interstitial O in a TiN(001)/m-HfO₂(010)/TiN(001) stack with an excess of 7.5 O per nm² (in monoclinic HfO₂, 8.1 Å from the outermost electrode plane at interface 1, 9.4×10¹³ cm⁻²) was studied in r²SCAN (remark: one site in one model; a lone defect's would differ; only one void was searched; not checked against measurements), where its E_f at the electrode's EF (O₂ molecule reference) equals -0.14 eV. O interstitial in a Mo(110)/monoclinic HfO₂(010)/Mo(110) stack (in monoclinic HfO₂, 3.5 Å from the outermost electrode plane at interface 1, 9.4×10¹³ cm⁻²) was studied in LAK (remark: one site in one model; the defect moves or rebonds away from this site; only one void was searched; not checked against measurements), where its E_f at the electrode's EF (O₂ molecule reference) equals -4.64 eV. Within r²SCAN, H_O in the TiN(001)/a-Al₂O₃/TiN(001) stack with 5.2 excess O per nm² (in amorphous Al₂O₃, 8.8 Å from the outermost electrode layer at interface 1, site with 3 Al nearest neighbours, areal density 8.6×10¹³ cm⁻²) (remark: one site in one model; includes another atom's leaving its site; includes a wider rearrangement of the stack; a lone defect's would differ; not checked against measurements) is found to have a formation energy with the electron reservoir at the electrode Fermi level and H₂ and O₂ molecules as the atomic reservoirs of 4.07 eV.